Simulation summary

YPt2Cu3 (Imm2) by r2SCAN+SOC -> mean atomic volume 15.8 Å³/atom